a mean-field microkinetic model on r2SCAN+rVV10//rev-vdW-DF2 (worse than guessing on published processes) run on thermal atomic layer deposition of Rh on Rh(111) from Rh(CH2CHCH2)(CO)2 and CH3OH, with Rh(CH2CHCH2)(CO)2 dosed first, doses: 10 Pa for 2 s then 100 Pa for 10 s, with 5 s purges (remark: this model missed its lab check; the model has no sink for the precursor's carbon, so any that stays limits growth; the slab's lower magnetic state isn't used; no growth of Rh, with solid C favoured; that may be false, as this functional puts deposition too far uphill; not yet steady) finished: net Rh deposition per ALD cycle at 100 °C = 0.0061 atoms/nm²